- Pt6Zn5Ga (Immm, no. 71): r2SCAN formation enthalpy -0.64 eV/atom
- Ag4Zn8Ge (Pmm2): r2SCAN shortest Zn–Ge distance 2.44 angstrom, shortest Ag–Zn distance 2.72 angstrom, shortest Zn–Zn distance 2.74 angstrom
- Sn4Sb3Se (Cmmm, no. 65): r2SCAN+rVV10 ε_2^inter(3 eV) 10, ε_2^inter(5 eV) 2.5
- Sc4NiCu2Zn (R-3m, no. 166): r2SCAN Sc 3d PDOS at E_F (states/eV/Sc atom) 0.67, Ni 3d PDOS at E_F (states/eV/Ni atom) 0.36, Cu 3d PDOS at E_F (states/eV/Cu atom) 0.096, Zn 3d PDOS at E_F (states/eV/Zn atom) 0.013
- K2NpHfO6 (Fm-3m): r2SCAN distance to the convex hull 4 meV per atom, cohesive energy E_c 5.99 eV/atom, mass per unit volume 6.83 g cm⁻³, energy of formation including the spin-orbit interaction -3.069 eV/atom
- Tl3CeNp3S8 (R-3m, no. 166): r2SCAN+rVV10 shortest Np–S distance 2.78 angstrom, shortest Ce–S distance 2.80 angstrom, shortest Tl–S distance 3.23 angstrom
- NdCu4Al8 (I4/mmm, no. 139): r2SCAN formation enthalpy -0.34 eV/atom
- Y4Rh2Au (R-3m): r2SCAN Drude plasma energy ħΩ_p 4.01 eV, Fermi velocity v_F (rms) 5.07 ×10⁵ m/s, interconnect figure of merit ρλ 16.1 ×10⁻¹⁶ Ω m², min. plasma freq. 3.80 eV, largest principal plasma frequency 4.11 eV, product of resistivity and electron mean free path along the most favourable axis 15.4 ×10⁻¹⁶ Ω m²
- IrTeSe2 (P1): r2SCAN avg. Bader vol. (Ir) 19.7 Å³, avg. Bader vol. (Te) 27.9 Å³, avg. Bader vol. (Se) 25.0 Å³
- Ti2TaB6 (P6/mmm, no. 191): r2SCAN shear modulus G 258 GPa, elastic modulus (E) 592 GPa, negative ratio of transverse to axial strain 0.15, mass per unit volume 7.23 g cm⁻³, bulk modulus (K) 279 GPa, universal elastic anisotropy (A_U) 0.13
- Ag2Mo2O7 (P-1): r2SCAN energy separation between the two highest valence bands 0.06 eV
- Rb2CuTe2 (C2/m, no. 12): r2SCAN+rVV10 mean Bader charge on rubidium atoms 0.77 e, mean Bader charge on copper atoms 0.10 e, mean Bader charge on tellurium atoms -0.82 e
- TlNbWO6 (Imma): r2SCAN shortest W–O distance 1.90 angstrom, shortest Nb–O distance 1.96 angstrom, shortest Tl–O distance 2.79 angstrom
- TlMnIO6 (P312): r2SCAN shifted to the HSE06 gap refractive index in the long-wavelength limit 2.11, ε_∞ 4.46, n(589 nm) 2.22, double refraction at long wavelengths 0.094, Δn(589 nm) 0.103, photon energy at which the direct absorption coefficient reaches 1 μm⁻¹ 3.21 eV
- Zr2Co (Cmcm, no. 63): r2SCAN shortest Zr–Co distance 2.52 angstrom
- SrAcPt2 (Amm2): r2SCAN ρλ along the worst axis 21.0 ×10⁻¹⁶ Ω m²
- CoPtCl6 (C2/c, no. 15): r2SCAN+U+rVV10 Curie–Weiss θ -4.1 K
- Sr2ScAlTe5 (Cmc21): r2SCAN+rVV10 avg. Bader vol. (Sr) 20.5 Å³, avg. Bader vol. (Sc) 12.1 Å³, avg. Bader vol. (Al) 8.2 Å³, avg. Bader vol. (Te) 45.2 Å³
- Ca3Y3MgS8 (R-3m, no. 166): r2SCAN (remark: metallic, and in good metals electrons carry most of the heat) B/G 1.55, longitudinal acoustic velocity 6.29 km s⁻¹, S-wave velocity V_S 3.70 km s⁻¹, Debye velocity 4.10 km s⁻¹, Debye characteristic temperature 429 K, κ_min 0.94 W/(m K)
- HfMn4In (F-43m, no. 216): r2SCAN volume per atom 16.1 Å^3/atom
- KVO2(SO4)·H2O (P212121, no. 19): r2SCAN elastic constant C44 11.8 GPa, elastic constant C55 23.5 GPa, elastic constant C66 20.3 GPa
- Hf2TaIn (P4/mmm, no. 123): r2SCAN elastic constant C11 147 GPa, elastic constant C12 131 GPa, elastic constant C13 99.7 GPa, elastic constant C33 153 GPa, elastic constant C44 91.5 GPa, elastic constant C66 84.1 GPa
- Ag2FeF5 (Immm): r2SCAN+U elastic constant C44 8.3 GPa, elastic constant C55 16.3 GPa, elastic constant C66 19.5 GPa
- TaNbC (P3m1): r2SCAN ⟨ε_2^inter⟩ (800–2500 nm) 37